| compound | case | functional | remark | vdW gap d_vdW (atomic plane to atomic plane) [Å] |
|---|---|---|---|---|
| a bilayer of WSSe (Se-W-S from the bottom) on WSSe (S-W-Se from the bottom) in AbA BcB stacking | under a vertical pressure of 4 GPa, sites lettered from the bottom, anions in capitals | optB86b-vdW | not checked against measurements; sensitive to the choice of valence shells | 2.899 |